DFT results

Task: estimate the DFT-LDA result for Mg2PdAl [P6_3/mmc, no. 194].
Answer: density of states N(E) averaged over approximately EF ± 0.2 eV 0.322 states/eV per atom

Task: estimate the DFT-LDA result for Sn2WS5Se [P3m1, no. 156].
Answer: density of states N(E) averaged over approximately EF ± 0.2 eV 0.221 states/eV per atom

Q: What does HSE06 hybrid DFT give for TiV2Sb [P42/mmc]?
A: The density of states N(E) averaged over approximately EF ± 0.2 eV is 0.746 states/eV per atom.

Task: estimate the r2SCAN meta-GGA result for LaYAuZn [F-43m, no. 216].
Answer: density of states N(E) averaged over approximately EF ± 0.2 eV 0.654 states/eV per atom, average vF 4.896 10⁵ m/s, unscreened plasma energy averaged over polarisation directions 4.414 eV and orientation-averaged ρλ product 14.68 10⁻¹⁶ Ω m²

Task: estimate the HSE06 hybrid DFT result for ZnNiH3 [Pm-3m, no. 221].
Answer: density of states N(E) averaged over approximately EF ± 0.2 eV 0.136 states/eV per atom

Q: What does DFT-LDA give for Au2Al [I4/mcm] (remark: doubtful)?
A: The density of states N(E) averaged over approximately EF ± 0.2 eV is 0.210 states/eV per atom.

Q: What does PBEsol+D3 give for AgGa2BiSe2 [I-4m2, no. 119]?
A: The density of states N(E) averaged over approximately EF ± 0.2 eV is 0.145 states/eV per atom.

Task: estimate the r2SCAN meta-GGA result for HfTaAl2 [P4/mmm, no. 123].
Answer: density of states N(E) averaged over approximately EF ± 0.2 eV 0.544 states/eV per atom, unscreened plasma energy averaged over polarisation directions 6.073 eV, intraband plasma energy for polarisation parallel to the basal plane 6.101 eV, c-axis Drude plasma frequency 6.016 eV, orientation-averaged ρλ product 9.580 10⁻¹⁶ Ω m² and product of resistivity and electron mean free path in the ab plane 9.583 10⁻¹⁶ Ω m²

Q: What does SCAN give for TiAl2Si [Cmcm, no. 63]?
A: The density of states N(E) averaged over approximately EF ± 0.2 eV is 0.291 states/eV per atom.

Task: estimate the r2SCAN meta-GGA result for Hf2RhAu3 [P4mm, no. 99].
Answer: density of states N(E) averaged over approximately EF ± 0.2 eV 0.413 states/eV per atom

Q: What does HSE06 hybrid DFT give for SrHgSn [P6_3mc, no. 186] (-2% uniaxial strain along [0001])?
A: The density of states N(E) averaged over approximately EF ± 0.2 eV is 0.076 states/eV per atom, the strain energy is 1.109 meV/atom and the uniaxial stress (+ tensile, − compressive) is -0.683 GPa.

Task: estimate the r2SCAN meta-GGA result for LaYAgZn [F-43m, no. 216].
Answer: density of states N(E) averaged over approximately EF ± 0.2 eV 0.782 states/eV per atom, average vF 3.889 10⁵ m/s, unscreened plasma energy averaged over polarisation directions 3.863 eV and orientation-averaged ρλ product 15.68 10⁻¹⁶ Ω m²

Q: What does AM05 give for Zr2Ir [I4/mmm, no. 139]?
A: The density of states N(E) averaged over approximately EF ± 0.2 eV is 0.696 states/eV per atom and the average vF is 4.066 10⁵ m/s.

Q: What does DFT-LDA give for NaRh3B [P6/mmm, no. 191] (on the lattice of NaPt3B)?
A: The density of states N(E) averaged over approximately EF ± 0.2 eV is 1.129 states/eV per atom.

Q: What does DFT-LDA give for NiAs-type titanium monosulfide (-0.8% biaxial strain in the (10-10) plane) (remark: doubtful: the average over energy may be far from the value at the Fermi level itself, and can even change the other way)?
A: The density of states N(E) averaged over approximately EF ± 0.2 eV is 0.579 states/eV per atom.

Task: estimate the r2SCAN+rVV10 result for Zr2InS [R3m, no. 160].
Answer: density of states N(E) averaged over approximately EF ± 0.2 eV 0.501 states/eV per atom and average vF 4.202 10⁵ m/s

Task: estimate the HSE06+D3(BJ) result for VN2S6 [R3] (+0.75% biaxial strain in the (0001) plane).
Answer: density of states N(E) averaged over approximately EF ± 0.2 eV 0.303 states/eV per atom, strain energy 0.958 meV/atom and direction-averaged in-plane stress σip (positive for tension) 1.326 GPa

Task: estimate the DFT (PBEsol) result for Cu2ZrAs2 [P-3m1, no. 164].
Answer: density of states N(E) averaged over approximately EF ± 0.2 eV 0.171 states/eV per atom, shear modulus (VRH average) 36.02 GPa, E_Hill 98.60 GPa, c11 208.9 GPa, c12 82.77 GPa and c13 88.49 GPa

Q: What does AM05 give for Mo2GaC MAX phase (-1% uniaxial strain along [1-100])?
A: The density of states N(E) averaged over approximately EF ± 0.2 eV is 0.538 states/eV per atom, the strain energy is 0.976 meV/atom and the uniaxial stress (+ tensile, − compressive) is -2.377 GPa.

Task: estimate the r2SCAN+D4 result for CuAg [P4/nmm].
Answer: density of states N(E) averaged over approximately EF ± 0.2 eV 0.269 states/eV per atom

Q: What does MS-PBEl give for AgIn [Amm2, no. 38] (remark: doubtful)?
A: The density of states N(E) averaged over approximately EF ± 0.2 eV is 0.358 states/eV per atom.

Q: What does SG4 give for VNb4 [C2/m]?
A: The density of states N(E) averaged over approximately EF ± 0.2 eV is 1.524 states/eV per atom.

Task: estimate the LDA (VWN) result for Ga2Zn [C2/m, no. 12].
Answer: density of states N(E) averaged over approximately EF ± 0.2 eV 0.354 states/eV per atom

Task: estimate the r2SCAN meta-GGA result for WP2 [C2/m] (+3.6% shear strain between [100] and [010]).
Answer: density of states N(E) averaged over approximately EF ± 0.2 eV 0.267 states/eV per atom, unscreened plasma energy averaged over polarisation directions 2.846 eV, orientation-averaged ρλ product 28.15 10⁻¹⁶ Ω m², strain energy 7.245 meV/atom and stress in shear 4.396 GPa

Q: What does SCAN give for Mg3Y [Pm-3m, no. 221]?
A: The density of states N(E) averaged over approximately EF ± 0.2 eV is 0.786 states/eV per atom and the average vF is 5.080 10⁵ m/s.

Q: What does MGGAC give for Mn2IrB2 [Cmmm, no. 65]?
A: The density of states N(E) averaged over approximately EF ± 0.2 eV is 0.355 states/eV per atom, the degree of spin polarisation around EF is 40.96 % and the highest spin moment of any atom is 3.296 μ_B.

Q: What does HSE06 hybrid DFT give for MnP-type platinum monogermanide (+1.5% biaxial strain in the (100) plane)?
A: The density of states N(E) averaged over approximately EF ± 0.2 eV is 0.201 states/eV per atom, the strain energy is 5.219 meV/atom and the direction-averaged in-plane stress σip (positive for tension) is 3.471 GPa.

Q: What does DFT (PBEsol) give for Ba2FeInO6 [Fm-3m, no. 225] (remark: not the ground state)?
A: The density of states N(E) averaged over approximately EF ± 0.2 eV is 0.134 states/eV per atom, the degree of spin polarisation around EF is -64.78 %, the shear modulus (VRH average) is 82.49 GPa, the E_Hill is 208.8 GPa, the c11 is 258.6 GPa and the c12 is 93.63 GPa.

Task: estimate the rVV10 result for GeSc2STe3 [R3m] (+1% biaxial strain in the (0001) plane, other dimensions held).
Answer: density of states N(E) averaged over approximately EF ± 0.2 eV 0.278 states/eV per atom, strain energy 1.749 meV/atom and direction-averaged in-plane stress σip (positive for tension) 1.016 GPa

Q: What does r2SCAN+rVV10 give for NiSi2 (nickel disilicide) [I4/mcm, no. 140]?
A: The density of states N(E) averaged over approximately EF ± 0.2 eV is 0.246 states/eV per atom.

Task: estimate the rVV10+SOC result for ZrMoSe2Te2 [P-6m2, no. 187].
Answer: density of states N(E) averaged over approximately EF ± 0.2 eV 0.597 states/eV per atom

Task: estimate the LDA+SOC result for Sc2SbTe [P4/mmm, no. 123].
Answer: density of states N(E) averaged over approximately EF ± 0.2 eV 0.521 states/eV per atom and average vF 5.105 10⁵ m/s